DFT results

We ran PBEsol on HSE06 geometries on interstitial H next to interstitial N in monoclinic HfO2 (space group P21/c) (charge +1, spin 1/2, about C1 symmetry, nucleus: H with 1 N at 1.05 Å and 1 Hf at 2.48 Å, part of the defect, 1.05 Å from the atom with the most spin) (remark: this charge is never the stable one) and found that its isotropic component of the ¹H hyperfine tensor is -32.8 MHz, its ¹H dipolar hyperfine coupling T (A∥ = a_iso + 2T) is 21.3 MHz and its spin density integrated over the atom's Voronoi cell is 0.036 electrons.